Q: What does r²SCAN give for Pt4Zn6LiAu (I4/mmm)?
A: The computed electronic band gap is 0.0 eV.

Q: What does r²SCAN give for LaAuSe2 (C2/m) (-2% biaxial strain in the (001) plane)?
A: The largest Se–ligand distance in the first coordination shell is 2.418 Å and the strain component in the direction normal to (001) is 1.996 %.

Task: estimate the HSE06 result for Na2LiInI4 (I4/mmm) (remark: without LO-TO splitting).
Answer: highest optical phonon frequency at Γ 249 1/cm

Q: What does r²SCAN give for PdCuAsO (P4/nmm) (remark: without LO-TO splitting)?
A: The highest optical phonon frequency at Γ is 520 1/cm.

Task: estimate the BEEF-vdW result for W4Se5Te3 (P3m1).
Answer: computed minimum vertical band gap 0.482 eV

Q: What does PET-OMAD-S+D3(BJ) (machine-learned potential) give for TeOF2 (Pca21)?
A: The min. optical phonon freq. at Γ (imag. as negative) is 48.53 1/cm.

Q: What does PBEsol+DMFT give for NiPtB2 (I-4m2) (at 4.5 GPa)?
A: The highest long-lived on-site d-electron moment in the paramagnetic (PM) phase is 0.039 μB, the largest instantaneous d-shell magnetic moment is 1.029 μB and the quasiparticle mass enhancement is 1.098.

Q: What does GGA-PBEsol give for InGa3P2Sb2 (Amm2)?
A: The atomic volume is 25 Å³ per atom.

Q: What does GGA-PBEsol give for MnNiO2 (Cmmm)?
A: The min. optical phonon freq. at Γ (imag. as negative) is -83.90 1/cm.

Q: What does HISS+SOC give for LaRh3Ga2 (P6/mmm) (remark: doubtful)?
A: The average DOS within approximately ±0.2 eV of the Fermi level is 0.436 states/eV per atom.

Q: What does sX-LDA give for Xe (P63/mmc) (at 3 GPa)?
A: The atomic volume is 41 Å³ per atom.

Q: What does HSE06 give for L12 Ni3Sn (Pm-3m) (+3% biaxial strain in the (001) plane) (remark: without LO-TO splitting)?
A: The highest optical phonon frequency at Γ is 250 1/cm.